First-principles data

We ran VASP (HSE06 single points, Freysoldt) on HfO2 containing an isolated tin atom at chemical potential Δμ(O) = −2 eV (remark: Fermi level 2 eV below the conduction edge) and found that its defect formation energy (DFE) is 0.600 eV.